Simulation summary

## Sn3S2Se2Te2 (P3m1, No. 156)
BEEF-vdW results
near-Fermi-level density of states (DOS, window half-width ≈ 0.2 eV): 0.315 states/eV per atom

## Ru3WC4 (R3m, No. 160)
SevenNet-l3i5 (machine-learned potential) results
formation energy: 0.50 eV per atom

## Mo3NbTi4C4 (R3m, No. 160)
PET-MAD-S 1.6 (machine-learned potential) results
lowest ω_opt(Γ) (< 0 if imaginary): 167.2 cm^-1

## SnTiS2Se2 (P3m1), at 6 GPa
HSE06 hybrid DFT results
calculated band-gap energy: 0.40 eV

## PbBeSb2 (I-42d, No. 122), -1% biaxial strain in the (100) plane
AM05 results
near-Fermi-level density of states (DOS, window half-width ≈ 0.2 eV): 0.146 states/eV per atom
strain energy E_s: 1.242 meV atom⁻¹
mean in-plane stress σ_∥ (positive = tensile): -0.684 GPa

## Sn3HfS3Se5 (P3m1, No. 156)
rVV10 results
electron effective mass: 0.48 m₀

## MgHg2S3 (Cc), +1.2% uniaxial strain along [010]
HSE06 hybrid DFT results
lowest ω_opt(Γ) (< 0 if imaginary): 27.29 cm^-1

## Cu2IrHg (P4/mmm)
MS-B86bl results
near-Fermi-level density of states (DOS, window half-width ≈ 0.2 eV): 0.562 states/eV per atom
average Fermi velocity: 4.508 10⁵ m/s